Calculated properties

BaCu₂As₂ (P4/nmm) by PET-OMAD-S (machine-learned potential) (remark: without LO-TO splitting) -> top zone-centre optical mode 189 cm^-1
BeScAlSe₄ (I4̄), on the lattice of BeGaAlSe4 by DFT-PBEsol -> frequency of the lowest Γ-point optical mode (negative values denote imaginary frequencies) 65.53 cm^-1, ε_∞ (isotropic average) 7.018, zero-frequency electronic refractive index (directional average) 2.649, optical anisotropy Δn (n_e − n_o) 0.033
Al₂Se₂Te (I4₁md), -1.5% uniaxial strain along [100] by DFT-PBEsol -> cell volume per atom 28 Å^3/atom
FeNiP (P6̄2m) by vdW-DF-C09 -> density of states within about 0.2 eV of the Fermi energy 0.708 states/eV per atom, spin polarisation near the Fermi level -65.63 %, largest on-site spin moment 1.444 Bohr magnetons
ordered Cs₀.₅Na₀.₅HI₂ (I422) by vdW-DF-cx -> hole effective mass m_h* harmonically averaged over directions 0.759 m_0
Hf₂WTiSi₄ (Pmm2) by BEEF-vdW -> formation energy -0.3 eV/atom
ordered In₀.₂₅Al₀.₇₅P₀.₅As₀.₅ (P3m1) by DFT-PBEsol -> calculated lowest direct bandgap 1.577 eV
ordered Ga₂Se₁.₅Te₁.₅ (Cm) by rVV10 (remark: doubtful: it relaxed to a cell whose proportions differ from the given one's by over 8%) -> hole effective mass m_h* harmonically averaged over directions 0.225 m_0
Zr₈Co₃Ni (P422) by LAK (remark: doubtful: it includes the strain energy of another functional's geometry) -> energy relative to the composition-weighted average of Zr₂Co and Zr₂Ni in their I4/mcm forms 8.998 meV per atom
IrWO4 (I41md) by TM (remark: doubtful: a missing or small moment may come from starting with too little spin, or none) -> net magnetization 0.0 μ_B/atom
IBr₃ (P1̄) by rVV10 -> frequency of the lowest Γ-point optical mode (negative values denote imaginary frequencies) 37.81 cm^-1
Sn₂Si₇C (R3m), +0.75% biaxial strain in the (0001) plane by MACE-MPA-0 (machine-learned potential) (remark: without LO-TO splitting) -> top zone-centre optical mode 555 cm^-1